DFT results

1. Ti3O5(OH)2 in C2/m: r2SCAN+rVV10 (remark: has imaginary modes) minimum phonon frequency (negative if imaginary) -300 cm^-1, frequency of the highest phonon mode 3811 cm^-1, highest LO phonon frequency at Γ 3809 cm^-1
2. Ag2CuAsSe4 in I-4: r2SCAN+rVV10 (remark: has imaginary modes) minimum phonon frequency (negative if imaginary) -18 cm^-1
3. MgNb2O6 (magnesium metaniobate) in P42/mnm: r²SCAN (remark: has imaginary modes) minimum phonon frequency (negative if imaginary) -112 cm^-1, frequency of the highest phonon mode 864 cm^-1
4. SrLaAuTe2S in Cmcm: r2SCAN+rVV10 (remark: has imaginary modes) minimum phonon frequency (negative if imaginary) -16 cm^-1, frequency of the highest phonon mode 240 cm^-1
5. AgCuAlF6 (silver copper aluminum fluoride) in P-31c: r²SCAN (remark: has imaginary modes) minimum phonon frequency (negative if imaginary) -56 cm^-1, frequency of the highest phonon mode 660 cm^-1, highest LO phonon frequency at Γ 660 cm^-1
6. Cs3HSe2O8 phase III: r²SCAN (remark: has imaginary modes) minimum phonon frequency (negative if imaginary) -616 cm^-1, frequency of the highest phonon mode 1556 cm^-1, highest LO phonon frequency at Γ 1556 cm^-1
7. Ca2IrO4 (calcium iridium oxide) in Cmmm: r²SCAN (remark: has imaginary modes) minimum phonon frequency (negative if imaginary) -601 cm^-1
8. CsMn2P2 (cesium manganese phosphide) in I4/mmm: r²SCAN (remark: has imaginary modes) minimum phonon frequency (negative if imaginary) -26 cm^-1, frequency of the highest phonon mode 329 cm^-1
9. A15 Nb3Ga: r²SCAN (remark: has imaginary modes) minimum phonon frequency (negative if imaginary) -54 cm^-1, frequency of the highest phonon mode 207 cm^-1
10. Pb3SnTe4 (lead tin telluride) in Pm-3m: r2SCAN+rVV10 (remark: has imaginary modes) minimum phonon frequency (negative if imaginary) -43 cm^-1
11. NaPb2IO6 in Fm-3m: r²SCAN (remark: has imaginary modes) minimum phonon frequency (negative if imaginary) -148 cm^-1, frequency of the highest phonon mode 760 cm^-1
12. CaV3O8 in C2/m: r2SCAN+U (remark: has imaginary modes) minimum phonon frequency (negative if imaginary) -32 cm^-1, frequency of the highest phonon mode 1009 cm^-1, highest LO phonon frequency at Γ 1007 cm^-1